First-principles data

Q: What does GGA-PBEsol give for NaMgAs (P4/nmm)?
A: The electron band mass is 0.11 m₀.

Task: estimate the r²SCAN result for HfNiGe (F-43m) (-1.2% equibiaxial strain in (001)).
Answer: direction-averaged hole mass mh (harmonic mean) 0.480 m₀, energy difference ΔE with respect to the unstrained lattice 4.815 meV per atom and mean biaxial stress (tension positive) -3.822 GPa